DFT results

## TiSi2-type TiGe2, biaxially strained by -1% in the (001) plane
DFT (r2SCAN) results
largest Ge–ligand distance in the first coordination shell: 2.880 Å
perpendicular strain ε⊥ along the (001) normal: 0.473 %